| Formula | Space group | System | Theory | Result |
|---|---|---|---|---|
| BaCa2F6 | Immm | - | GGA-PBEsol | static dielectric constant 9 |
| tetragonal Sn3Ge2C | I-4m2, No. 119 | uniaxially strained by +2% along [001] | HSE12s | theoretical energy gap 0.0 eV |